When a surface Ir atom (bonded to 9 Ir, and to Cl of the adsorbate; 1.2 Å below the adsorbate-free surface's top heavy atom; one of 2 alike) beside intact adsorbed WOCl4 on Ir(111) slab with a p(2×2) array of O adatoms in threefold fcc positions (¼ monolayer) (θ = 0.98 nm⁻²) is calculated with r2SCAN on r2SCAN+rVV10 geometries (remark: partly dissociated, with a bond stretched by over 18%; at best metastable, as a reacted form is lower; a bond of the surface opens), the Bader atomic charge q(Ir) in the electronic ground state is 0.12 e, the QTAIM charge of Ir in the presence of the core hole, including the hole's charge is -0.05 e and the range (max − min) of Ir 4f7/2 shifts over like atoms in the initial-state approximation is 0.18 eV.